{"formula": "(In2O3)0.399(SiO2)0.392(SnO2)0.21 glass", "xc": "r2SCAN with HSE06's shift", "remark": "a learned potential made the glass", "refractive index at 633 nm": 1.912}
{"formula": "amorphous Si60H40 at 2.170 g/cm³", "xc": "r2SCAN with HSE06's shift", "remark": "a learned potential made the glass; this method failed a lab check: refractive index", "refractive index at 633 nm": 3.639}
{"formula": "(In2O3)0.46(SiO2)0.38(SnO2)0.161 glass", "xc": "r2SCAN with HSE06's shift", "remark": "a learned potential made the glass", "refractive index at 633 nm": 1.924}
{"formula": "(ZnO)0.864(In2O3)0.136 glass", "xc": "r2SCAN with HSE06's shift", "remark": "a learned potential made the glass", "refractive index at 633 nm": 2.184}
{"formula": "(SnO2)0.642(In2O3)0.235(SiO2)0.123 glass", "xc": "r2SCAN with HSE06's shift", "remark": "a learned potential made the glass", "refractive index at 633 nm": 2.022}
{"formula": "(SnO2)0.667(ZnO)0.275(In2O3)0.058 glass", "xc": "r2SCAN with HSE06's shift", "remark": "a learned potential made the glass", "refractive index at 633 nm": 2.094}
{"formula": "Si94N6 glass (at.%, density 2.399 g/cm³)", "xc": "r2SCAN with HSE06's shift", "remark": "a learned potential made the glass; this method failed a lab check: refractive index", "refractive index at 633 nm": 4.282}
{"formula": "(SnO2)0.728(Ga2O3)0.156(ZnO)0.116 glass", "xc": "r2SCAN with HSE06's shift", "remark": "a learned potential made the glass", "refractive index at 633 nm": 2.037}